Calculated properties

DFT-PBEsol run on TiCrN (No. 129) finished: mean density of states in a window of roughly ±0.2 eV centred on EF = 0.608 states/eV per atom, Hill shear modulus = 165.4 GPa, VRH-averaged elastic modulus E = 414.1 GPa, elastic stiffness constant C11 = 503.8 GPa, elastic stiffness constant C12 = 166.7 GPa, elastic stiffness constant C13 = 162.2 GPa
SOGGA run on HgAl₂ (No. 225), constrained to the AuAl₂ lattice finished: mean density of states in a window of roughly ±0.2 eV centred on EF = 0.246 states/eV per atom, ⟨vF⟩ = 8.725 10⁵ m/s
BLYP run on Na₃HgF₆ (No. 146), at 4 GPa (remark: doubtful: the average over energy may be far from the value at the Fermi level itself, and can even change the other way) finished: mean density of states in a window of roughly ±0.2 eV centred on EF = 1.020 states/eV per atom
TPSS run on MnRh₂Al₃ (No. 123) finished: mean density of states in a window of roughly ±0.2 eV centred on EF = 0.322 states/eV per atom, electron spin polarization in an energy window around EF = 2.07 %, maximum spin magnetic moment on a single atom = 2.330 Bohr magnetons
r2SCAN+SOC run on MgY3C (Pm-3m) (remark: doubtful: the average over energy may be far from the value at the Fermi level itself, and can even change the other way) finished: mean density of states in a window of roughly ±0.2 eV centred on EF = 1.227 states/eV per atom
WC run on CuHf2Bi3 (P-4m2) finished: mean density of states in a window of roughly ±0.2 eV centred on EF = 0.614 states/eV per atom
DFT (LDA) run on Ru finished: mean density of states in a window of roughly ±0.2 eV centred on EF = 0.761 states/eV per atom, ⟨vF⟩ = 6.815 10⁵ m/s
DFT-r2SCAN run on NiPt₄Al₅ (No. 123) finished: mean density of states in a window of roughly ±0.2 eV centred on EF = 0.340 states/eV per atom